{"compound": "MgRh3Sr2", "space_group": "R-3m", "method": "hybrid DFT (HSE06)", "highest zone-center phonon frequency of the computed cell [1/cm]": 298.2}
{"compound": "K2CdGeCl6", "space_group": "R3", "method": "DD-r²SCANH", "theoretical minimum direct band gap [eV]": 4.948}